{"formula": "Ag2TiN2", "sg": "P-3m1", "xc": "GAM", "volume [Å³ per atom]": 13.5}
{"formula": "monoclinic Ni2GaS3", "sg": "Cm", "case": "Imm2 site ordering", "xc": "DFT-PBEsol", "volume [Å³ per atom]": 16.7}
{"formula": "rhombohedral Ba2AsBr", "sg": "R-3m", "xc": "PBEsol+D3(BJ)", "volume [Å³ per atom]": 35.1}
{"formula": "tetragonal NdScAs", "sg": "I4/mmm", "xc": "SevenNet-l3i5 (machine-learned potential)", "volume [Å³ per atom]": 23.8}